Computed values

Task: estimate the r2SCAN+U result for CrMn2SrF8 (#65).
Answer: number of electrons in occupied 3d states per Mn atom 5.1, DOS-weighted average of E − E_VBM over occupied Mn 3d states -3.79 eV, number of electrons in occupied 3d states per Cr atom 4.3, DOS-weighted average of E − E_VBM over occupied Cr 3d states -1.81 eV, number of electrons in occupied 2p states per F atom 5.7 and DOS-weighted average of E − E_VBM over occupied F 2p states -6.30 eV

Task: estimate the r2SCAN+rVV10 result for Ba4SbI3 (#13).
Answer: resistivity × MFP, worst axis 35.3 ×10⁻¹⁶ Ω m²

Task: estimate the r2SCAN+rVV10 shifted to the HSE06 gap result for Ca(SCN)2·2H2O (Pnma).
Answer: direct absorption onset at α = 1 μm⁻¹ 5.36 eV, calculated absorption edge offset above Eg 0.16 eV, direct absorption onset at α = 10 μm⁻¹ 5.67 eV, direct absorption coefficient at 589 nm 0.00 per μm and ideal solar cell efficiency for a 0.5 μm thick absorber with direct absorption only 0.0 %

Q: What does r2SCAN+U+rVV10 give for MnNa2Cl4 (#65)?
A: The effective mass of holes in the c direction is 0.89 mₑ.

Task: estimate the r2SCAN + spin-orbit coupling result for LaY3N4 (P2/c).
Answer: spin splitting of the valence band 0.00 meV, α (VB spin splitting) 0.00 eV Å, conduction-band spin splitting 0.00 meV and k-linear conduction-band spin-splitting coefficient 0.00 eV Å

Q: What does r2SCAN+rVV10 give for Cs3Ge2I4Br3 (Immm)?
A: The DOS-weighted average of E − E_VBM over occupied I 5p states is -2.32 eV, the number of electrons in occupied 4p states per Br atom is 5.5 and the DOS-weighted average of E − E_VBM over occupied Br 4p states is -2.86 eV.

Task: estimate the r²SCAN result for AlCrRu2 (#123).
Answer: shortest Ru–Al distance 2.58 Å and shortest Ru–Cr distance 2.58 Å

Task: estimate the r2SCAN+rVV10 result for Rb3OBr (#62).
Answer: number of electrons in occupied 4p states per Rb atom 6.0, DOS-weighted average of E − E_VBM over occupied Rb 4p states -11.20 eV, number of electrons in occupied 2p states per O atom 5.4, DOS-weighted average of E − E_VBM over occupied O 2p states -0.22 eV, number of electrons in occupied 4p states per Br atom 5.8 and DOS-weighted average of E − E_VBM over occupied Br 4p states -3.76 eV

Task: estimate the r²SCAN result for GaIrCa4 (#15).
Answer: EFG Vzz (Ga) 6.10 ×10²¹ V/m², ηQ(Ga) 0.81, Ga NQCC (absolute value) 25.2 MHz and frequency of the uppermost Ga NQR line 13.9 MHz

Q: What does r²SCAN give for Ca2Pd4GeSi3 (P-4m2)?
A: The intraband plasma frequency is 5.36 eV, the root-mean-square Fermi velocity is 6.85 ×10⁵ m/s, the interconnect figure of merit ρλ is 12.0 ×10⁻¹⁶ Ω m², the smallest principal plasma frequency is 3.71 eV, the largest principal value of ωp is 6.02 eV and the product of bulk resistivity and mean free path (ρ0λ) along the optimal axis is 9.19 ×10⁻¹⁶ Ω m².

Q: What does r²SCAN give for In3RhMgY (#51)?
A: The real permittivity ε′ at 633 nm is 1.5 and the imaginary permittivity ε″ at 633 nm is 31.

Task: estimate the r2SCAN+rVV10 result for Na3Ca2PaSe6 (C2/m).
Answer: number of electrons in occupied 6d states per Pa atom 2.8, number of electrons in occupied 5f states per Pa atom 1.7, DOS-weighted average of E − E_VBM over occupied Pa 5f states -0.67 eV, number of electrons in occupied 4p states per Se atom 4.9 and DOS-weighted average of E − E_VBM over occupied Se 4p states -1.19 eV